First-principles data

C$_{7}$H$_{3}$ClN$_{2}$O$_{2}$ (space group #2) / DD-PBE0 / calculated lowest direct bandgap 5.384 eV
Sn$_{6}$AgCu$_{2}$ (space group #12) / r²SCAN / mean atomic volume 22.7 Å^3/atom
TlCaNaGe (space group #216) / GGA-PBEsol / longitudinal wave speed c$_{L}$ in a polycrystal 3.399 km/s / aggregate shear-wave velocity V$_{S}$ 1.992 km/s / elastic Debye temperature θ$_{D}$ 226.5 K
SbGaO$_{2}$Se (space group #99) / r²SCAN / median of the energy distribution of optical transitions 4.823 eV